Simulation summary

According to DFT-PBEsol, Ba2 Cl4 I2 Mg1 [I4/mmm] (remark: doubtful) has an effective mass of electrons of 0.42 m_0.